Computed values

Formula; Space group; Functional; ωLO,max [cm⁻¹]
Mg3B7O13F; R3c; r²SCAN; 1432